First-principles data

GGA-PBEsol run on Mn2Ge (space group P63/mmc), +2.25% biaxial strain in the (0001) plane finished: ε⊥ (normal to the (0001) plane) = -0.504 %
HSE06+D3 run on La2Te2S (space group No. 166), -3% biaxial strain in the (0001) plane finished: ε⊥ (normal to the (0001) plane) = 2.042 %
r2SCAN+rVV10 run on ScGeSbSe4 (space group No. 160), -0.8% biaxial strain in the (0001) plane finished: ε⊥ (normal to the (0001) plane) = 0.867 %
r²SCAN run on Pb2TiBiSe6 (space group No. 148), -2% biaxial strain in the (0001) plane finished: ε⊥ (normal to the (0001) plane) = 2.315 %
r²SCAN run on GeSi7 (space group No. 166), +0.8% biaxial strain in the (0001) plane finished: ε⊥ (normal to the (0001) plane) = -0.318 %
GGA-PBEsol run on Ti3Cu2In3 (space group P-62m), -0.8% biaxial strain in the (0001) plane finished: ε⊥ (normal to the (0001) plane) = 0.953 %
r²SCAN run on PdPt3Se8 (space group No. 148), +2.4% biaxial strain in the (0001) plane finished: ε⊥ (normal to the (0001) plane) = -2.713 %
GGA-PBEsol run on Fe5Si (space group No. 164), +0.5% biaxial strain in the (0001) plane finished: ε⊥ (normal to the (0001) plane) = -0.307 %
r²SCAN run on W2MoSiC4 (space group P3m1), -3% biaxial strain in the (0001) plane finished: ε⊥ (normal to the (0001) plane) = 2.122 %
GGA-PBEsol run on Fe3Sn2 (space group No. 166), +1.5% biaxial strain in the (0001) plane finished: ε⊥ (normal to the (0001) plane) = -0.872 %
r2SCAN+rVV10 run on ScGe2SbTe5 (space group No. 156), -2% biaxial strain in the (0001) plane finished: ε⊥ (normal to the (0001) plane) = 1.481 %
HSE run on NiAs-type MgTe (space group P63/mmc), +4.5% biaxial strain in the (0001) plane finished: ε⊥ (normal to the (0001) plane) = -2.441 %
r²SCAN run on CaLaPt2Ni6B2 (space group No. 191), -2% biaxial strain in the (0001) plane finished: ε⊥ (normal to the (0001) plane) = 1.366 %
r²SCAN run on HfCoNiSi3 (space group R3m), +1% biaxial strain in the (0001) plane finished: ε⊥ (normal to the (0001) plane) = -0.877 %
r²SCAN run on Y3Ni2Ag3 (space group P-62m), +2% biaxial strain in the (0001) plane finished: ε⊥ (normal to the (0001) plane) = -2.265 %
r²SCAN run on palmierite-type Ba3Nb2O8, +0.5% biaxial strain in the (0001) plane finished: ε⊥ (normal to the (0001) plane) = -0.336 %
GGA-PBEsol run on Mn2PdNiSb2 (space group R3m), -1% biaxial strain in the (0001) plane finished: ε⊥ (normal to the (0001) plane) = 1.002 %
r²SCAN run on Ga5Al2P3Sb4 (space group No. 160), +3% biaxial strain in the (0001) plane finished: ε⊥ (normal to the (0001) plane) = -1.296 %
r²SCAN run on In6AlP5Sb2 (space group No. 160), +2.4% biaxial strain in the (0001) plane finished: ε⊥ (normal to the (0001) plane) = -1.299 %
r²SCAN run on YRu3AlSn (space group P63/mmc), +1.2% biaxial strain in the (0001) plane finished: ε⊥ (normal to the (0001) plane) = -0.859 %
HSE06+D3 run on SnBiSe3 (space group No. 148), -0.8% biaxial strain in the (0001) plane finished: ε⊥ (normal to the (0001) plane) = 0.789 %
r2SCAN+D3(BJ) run on HfZrSe2Te2 (space group No. 164), -0.5% biaxial strain in the (0001) plane finished: ε⊥ (normal to the (0001) plane) = 0.289 %
r²SCAN run on Cs2MoI3Br3 (space group No. 164), -2% biaxial strain in the (0001) plane finished: ε⊥ (normal to the (0001) plane) = 0.882 %
HSE run on bismuth trisulfide (Bi2S3) (space group No. 159), +0.8% biaxial strain in the (0001) plane finished: ε⊥ (normal to the (0001) plane) = -0.115 %